Calculated properties

A free-standing 1.7 nm thick (100) film of CuAl2 [I4/mcm] (17 atomic layers, both faces Al-terminated and cut 1.09 Å above the next Al layer, 300 K, current along [001], by projection on atomic spheres) was studied in r²SCAN, where its relative contribution of atomic layer 7 from the top (aluminum) to the ballistic conductance equals 4.4 %, its relative contribution of atomic layer 8 from the top (aluminum) to the ballistic conductance equals 4.1 % and its relative contribution of atomic layer 9 from the top (copper) to the ballistic conductance equals 10.8 %.